Calculations on W5Si3 (I4/mcm) (W5Si3-type structure, in shear on (110) along [1-11], other stresses relaxed) with DFT (r2SCAN) (remark: not checked against measurements) yield an engineering shear strain at the peak stress of 22.8 %.

With DFT (PBEsol), we obtain for BN (P6_3mc) (B4 structure, fully relaxed (pure) shear in the (10-10)[-12-10] system) (remark: not checked against measurements) an engineering shear strain at the peak stress of 26.2 %.